Compound; Symmetry; System; Functional; Remark; Result
TiSi2; Fddd; dissolved W, rich limits set by the pure elements or spontaneous vacancies, ignoring other compounds; optB86b-vdW on r2SCAN geometries; not checked against measurements; "equilibrium interstitial diffusion activation energy Q in the Ti-rich limit, measured from its lowest-energy site 3.81 eV; equilibrium interstitial diffusion activation energy Q in the Si-rich limit, measured from its lowest-energy site 5.46 eV"
otherwise H-covered Si(001)-2×1 with unrebonded SB steps; -; reaction Br* + H* → HBr(g) (recombinative desorption) at two neighbouring atoms of a step's edge (Ge-Br and Ge-H), 4.73 nm² cell; RPBE//r2SCAN+rVV10; "r2SCAN+rVV10 missed its lab check on barriers; a spin crossing wasn't calculated; a state with two lone dangling bonds may have a lower, spin-polarized form; its electronic state is in doubt; the saddle may be that of another motion"; effective energy barrier including the desorption step (largest climb from any state to any later state) 1.88 eV
hydrogenated amorphous silicon carbonitride (a-SiCN:H, 21 at.% H, Si46N32C26H28 cell); -; one NH3 molecule; transition-state theory on r2SCAN+rVV10; "not checked against measurements; the glass is a bond-switching model; for the intact gas, which may also react with the glass; uncertain by an order of magnitude or more; a real film may be far more permeable; in some cells one of the path's saddles is unconfirmed, so the barrier may be too low, or a lower path may be missing, or counted from a lower form of the glass"; "log₁₀[P/(mol m⁻¹ s⁻¹ Pa⁻¹)] for the dilute gas at 200 °C, 5-cell median -37.2; log₁₀[P/(mol m⁻¹ s⁻¹ Pa⁻¹)] for the dilute gas at 400 °C, 5-cell median -30.8"
clean Au(111); -; ordered monolayer of the phosphonic acid C10H6F17O3P (R-PO(OH)2 → RPO3H* + ½ H2, R = 1H,1H,2H,2H-perfluorodecyl), 2.29 × 10¹⁴ molecules/cm², 1 per cell; BEEF-vdW on rev-vdW-DF2 geometries; "not checked against measurements; without the herringbone reconstruction"; "reaction energy per molecule relative to the uncoated surface and gas-phase molecules (negative = favorable) -0.80 eV; substrate work function before coating 5.38 eV"
dissociation step *CH2C(O)CHC(C)O → *CH2C(O)CHCO + *C on the (0001) facet of Ru; -; -; r2SCAN+rVV10//rev-vdW-DF2; the same calculation in rev-vdW-DF2 missed its lab check; activation barrier relative to the adsorbed reactant 0.94 eV
single F-for-O substitution in amorphous-phase Ga2O3; -; O position with first-shell Ga at 1.82, 1.87, 2.16 Å in the undefected host, E_F at the CB minimum, (1/2)F2 and (1/2)O2 as energy references; HISS; "a learned potential made the glass; not checked against measurements; one site in one model"; "E_f (q = +1) 0.27 eV; E_f (q = -1) -0.25 eV"
F-substituted H:Si(100)-(2×1) (3.4 F/nm² replacing H, originally one H per dimer atom); -; recoil ejection of SiF from the surface, T = 0 K, supercell area 1.18 nm², outward normal recoil of the whole SiF species, with its Si atom 1.51 Å deeper than the topmost atom and 3 Si–Si bonds to the surface; r2SCAN molecular dynamics; "this method missed its lab check on differences between elements' cohesive energies; the threshold for a recoil of one of its atoms alone could be quite different"; "recoil energy at the ejection threshold 8.46 eV; ratio of threshold recoil energy to frozen-atom removal energy 1.32"
an adlayer of NH on Si-terminated tetragonal MoSi2(112); -; 1.24 nm² cell; r2SCAN+rVV10//rev-vdW-DF2; "not checked against measurements; the surface itself rearranges"; "mean formation energy per adsorbate at 7.3 per nm², against NH3(g) and H2(g) -0.55 eV; mean formation energy per adsorbate at 9.7 per nm², against NH3(g) and H2(g) -0.49 eV; mean formation energy per adsorbate at 12.1 per nm², against NH3(g) and H2(g) -0.43 eV; mean formation energy per adsorbate at 16.9 per nm², against NH3(g) and H2(g) -0.09 eV"
gaseous Cu(OH); -; name: hydroxocopper; ωB97M-V//ωB97X-D3(BJ); not checked against measurements; "vertical ionization energy 9.27 eV; adiabatic ionization energy 9.21 eV; vertical electron affinity 0.85 eV; adiabatic electron affinity 0.89 eV; first VDE of the corresponding monoanion 0.97 eV"
clean W(110); -; "reaction Mo(cht)(CO)3 → C10H7MoO3* + H* (by C-H scission; Mo(cht)(CO)3 = tricarbonyl(cycloheptatriene)molybdenum) at a full inhibitor layer of trimethoxy(propyl)silane (bound by Si(nPr)(OMe)3 → SiC5H13O2* + CH2O* + ½ H2; 2.0 per nm²), surface cell area 1.48 nm²"; optB88-vdW//r2SCAN+rVV10; "not checked against measurements; an unconfirmed saddle; the inhibitors move aside, over an unknown barrier"; "transition-state level, with the zero of energy at the separated reactants 1.27 eV; E_TS − E_IS, with the adsorbed state as initial state (IS) 2.34 eV; change in transition-state energy on inhibition, inhibited minus uninhibited, most favourable site on each surface 5.98 eV"
TS1 for Ge–Si bond cleavage in GeH3-SiH3 (SiGe cluster model) by aqueous OH⁻; -; "3 further explicit waters, etchant at 1 mol/L, direct path with no adduct; at this point: Ge-O forms and Ge-Si breaks"; ωB97M-V/SMD//B3LYP-D4; -; "WBI of the Ge–Si bond to the leaving group 0.38; net atomic charge of the germanium centre from intrinsic atomic orbitals 0.66 e; intrinsic atomic orbital (IAO) charge of the departing silicon -0.16 e; Ge-O Wiberg bond order (forming bond) 0.54"
alpha-quartz SiO2; P3221; C on Si's site next to C on Si's site, charge +1, spin 1/2, about C1 symmetry, nucleus: O with 2 Si at 1.61 Å, 2.61 Å from the atom with the most spin; DFT-HSE06; -; p contribution to the site's PAW-sphere spin magnetisation 0.031 electrons
low-density amorphous InGaZnO4 (4.75 g/cm³); -; "Zn atom (bonded to 4 O; 3.61 Å from the defect) at an O vacancy holding one H (charge -1; as H on metal; the missing O was bonded to 2 In and 1 Ga; nearest metals Ga at 1.7 Å, In at 1.9 Å, Ga at 3.3 Å, Zn at 3.6 Å and In at 3.7 Å)"; HSE06 on r2SCAN geometries; "such values missed their lab check; a learned potential made the glass; it may ionize in a larger cell; metals trap two of the electrons, and in HSE06 such forms are almost never as stable as charge +1"; QCC C_Q for Zn-67 29.8 MHz
indium gallium oxide (amorphous, 3 In per 1 Ga); -; O atom (bonded to 1 In and 2 Ga at 1.83 to 2.22 Å), quenched structure 1, no defects; HSE06 on r2SCAN geometries; "such values missed their lab check; a learned potential made the glass"; NQCC C_Q for ¹⁷O 6.49 MHz
acidic Ga–P hydrolysis (cluster: Ga(OH)2(H2O)-PH2, model for: GaP, etchant: aq. H3O⁺); -; explicit solvation by 4 extra waters, 1 molar etchant, hydrolytic mechanism; LC-ωPBE-D3(BJ)/SMD//B3LYP-D4; "this method missed its lab check; includes the metal's uptake of water; the metal may hold too few waters"; "ΔG of the reactant complex vs. separated reactants (25 °C) -20.0 kJ/mol; Gibbs free energy of the first transition state (H transfer) relative to the separated reactants at 25 °C 34.5 kJ/mol; relative Gibbs free energy of the intermediate at 25 °C (bond not yet cleaved, nothing new on the metal centre apart from water, separated reactants = 0) -10.0 kJ/mol; ΔG of the product complex vs. separated reactants (25 °C) -24.5 kJ/mol"
ZnO:Zr (P6_3mc, N_Zr = 5.9×10²⁰ cm⁻³, substitutional on 1.39% of the Zn sublattice); -; neutral dopants arranged periodically, fixed undoped r2SCAN cell, without spin-orbit interaction; LAK on r2SCAN geometries; the same calculation in HSE06 missed its lab check; "Fermi level with the valence band maximum set to zero 2.624 eV; upward shift of the absorption onset energy 1.299 eV; electron optical effective mass 0.473 mₑ; bare free-carrier plasmon energy 1.85 eV"
indium gallium oxide (amorphous, 1 In per 2 Ga); -; "Ga atom (neighbours O at 1.86, 1.88 and 1.89 Å; nearest metal Ga at 3.05 Å; 1.75 Å from the defect) with the most spin in its sphere at an O vacancy (charge +1; the missing O was bonded to 1 In and 2 Ga; nearest metals Ga at 1.8 Å, Ga at 1.9 Å, In at 2.0 Å, Ga at 3.0 Å and Ga at 3.3 Å)"; LAK on r2SCAN geometries; "a learned potential made the glass; this form is never the stable one in HSE06"; "l = 0 component of the spin population in the atom's PAW augmentation sphere 0.101 electrons; p spin population ρ_p inside the atom's PAW sphere 0.085 electrons; local d spin magnetization in the PAW sphere 0.009 electrons"
gallium zinc oxide (amorphous, 1 Ga per 1 Zn); -; "Zn atom (neighbours O at 1.97, 2.00, 2.04, 2.11 and 2.24 Å; nearest metal Ga at 2.86 Å), quenched structure 2, no defects"; LAK ΔSCF on r2SCAN geometries; "not checked against measurements; a learned potential made the glass"; Zn 2p XPS binding energy shift vs. the mean over Zn atoms in the defect-free film -0.54 eV
gas-phase dissociation Hf(NMe2)2(OH)2 → Hf(NMe2)2(OH) + OH; -; -; B2GP-PLYP-D3(BJ)//ωB97X-D3(BJ); not checked against measurements; bond cleavage energy at 0 K 5.74 eV
gas-phase dissociative electron attachment e⁻ + Hmmp → (CH3)2COH + CH2OMe⁻ (rearranged); -; parent molecule: 1-methoxy-2-methyl-2-propanol; ωB97M-V//ωB97X-D3(BJ); not checked against measurements; reaction threshold energy from thermochemistry at 0 K 1.75 eV
wurtzite-phase Al0.67Sc0.33N(0001) layer between two tantalum (110) contacts held at the same potential; -; 8 cation planes thick, ordered alloy with zigzag chains of the rarer cation, bcc Ta strained to fit the film, single domain; TASK on r2SCAN+rVV10 geometries; "not checked against measurements; the electrode is strained by up to 5.2%; an interface reacted"; through-thickness electric field in the film (positive along P, negative against it) 0.9 MV/cm
bixbyite In2O3; Ia-3; Li on In's site, on the In site with 6 O neighbours at a mean 2.19 Å, net spin 1 μB at charge -1 and 0 μB at charge -2; HISS; one charge is never the lowest (negative U); "ΔQ (-1/-2) 3.32 amu^½ Å; largest shift in atomic position between the relaxed -1 and -2 charge states 0.20 Å"
TaSi2; P6222, no. 180; substitutional Si on the Ta sublattice paired with a single Ta vacancy; RPBE; not checked against measurements; association energy (positive if bound) for Ta vacancy and Si on Ta's site 0.31 eV
amorphous In-Ga-Zn oxide (In:Ga:Zn = 1:3:6); -; "Ga atom (bonded to 4 O; 3.25 Å from the defect) at an O vacancy holding one H (charge -1; as H on metal; the missing O was bonded to 1 In, 1 Ga and 1 Zn; nearest metals Ga at 2.1 Å, Zn at 2.3 Å, Zn at 3.1 Å, In at 3.4 Å and Zn at 3.5 Å)"; DFT-r2SCAN; "not checked against measurements; a learned potential made the glass; it may ionize in a larger cell; metals trap two of the electrons, and in HSE06 such forms are almost never as stable as charge +1; without the cell's charged background, about 0.2 eV higher per unit of positive charge; with the core hole its sign may differ"; "Ga 1s binding energy shift in the initial-state approximation, relative to the Ga mean in the pristine film -0.53 eV; initial-state Ga 1s core-level shift (CLS) from the same atom's binding energy in the pristine structure -0.04 eV"
gas-phase ion-pair formation e⁻ + RhCp(CO)(PMe3) → RhCp(CO)⁻ + PMe3⁺ + e⁻; -; -; r2SCAN-D4//ωB97X-D3(BJ); not checked against measurements; reaction threshold energy from thermochemistry at 0 K 8.59 eV
a shorted capacitor of tetragonal (P4mm) KNbO3 (001) between Rh-ended RhAl(001) electrodes; -; 17 cation planes thick, ending in KO, CsCl-type RhAl strained to fit the film, abrupt single-domain model; r2SCAN+rVV10; "this method missed its lab check; the electrode is strained by up to 5.6%; carriers spilled into the film in r2SCAN+rVV10, so barriers and fields reflect a pinned band edge, not the interface; includes any change in the interface's bonding"; "switching-induced shift of the electron injection barrier (P away from minus toward the electrode) 0.91 eV; change in electron Schottky barrier height on polarization reversal, scaled to a thick film (P away from minus toward the electrode) 1.42 eV; eff. screening length 0.167 Å"
Al; Fm-3m, no. 225; 1/2⟨110⟩ edge dislocation with an B interstitial, dislocation with b = 1/2⟨110⟩ lying along ⟨112⟩ in the (111) slip plane, defect–image distance 9.8 Å along the line; DFT-PBEsol; -; "shortest interatomic distance to B in the bulk crystal 2.14 Å; net charge on the boron atom from Löwdin population analysis, in the bulk -0.99 e"
4H-SiC; -; defect pair of a vacant C site and a vacant Si site (Va_C–Va_Si), 4H polytype, charge +1, spin 3/2, on the hexagonal site of C and the hexagonal site of Si, about C3v symmetry, nucleus: Si with 4 C at 1.88 to 1.89 Å, 4.61 Å from the atom with the most spin, mean of 3 alike; DD-PBE0 on HSE06 geometries; "a state with opposed spins is lower; not HSE06's ground state"; net spin within the atom's Voronoi cell 0.007 electrons
a-Si3N4 with 4.3 NH2/nm² and 4.3 NH/nm²; -; "reaction N-H* + MoO2Cl2 → N-MoO2Cl* + HCl at a full inhibitor layer of pivalic acid (bound by tBuCOOH + NH2* → C5H9O2* + NH3; 3.4 per nm²), surface cell area 1.16 nm²"; r2SCAN+rVV10; "not checked against measurements; from a constrained structure, not a true saddle; its edge-sharing tetrahedra may be unusually reactive; one patch of a glass that a learned potential made; the slab has a lower form"; "transition-state level, with the zero of energy at the separated reactants 2.94 eV; E_TS − E_IS, with the adsorbed state as initial state (IS) 3.28 eV"
clean RuAl(110) slab; -; "C atom (in C12H13Ru; bonded to H and 2 C, and to 2 Ru of the surface) of reacted (benzene)(1,3-cyclohexadiene)ruthenium (split into C12H13Ru (on Al and Ru) and H (on Ru)), at a coverage of 1.00/nm²"; PBEsol ΔSCF on r2SCAN+rVV10 geometries; "its lab check passed, but had no case like this; other products may be lower"; C 1s core-level binding energy relative to E_F (calibrated against one experimental peak) 284.85 eV
SiO2 on Si(110) (model 2); -; "Si atom (bonded to 4 O at 1.60 to 1.63 Å; 4.6 Å into the amorphous SiO2 from the interface) in a stack"; r2SCAN ΔSCF on HSE06 geometries; "atoms' shifts narrowly missed their lab check; one small model of the interface; the frozen core made Si's shifts 12% too large in test molecules; includes this model's interface dipole"; ΔBE(Si 2p) vs. the mean in the Si interior 3.93 eV
dissociative electron ionisation of an isolated AsN molecule (products: As, N⁺, 2 e⁻); -; parent molecule: arsenic mononitride; r2SCAN-D4//ωB97X-D3(BJ); -; reaction threshold energy from thermochemistry at 0 K 19.42 eV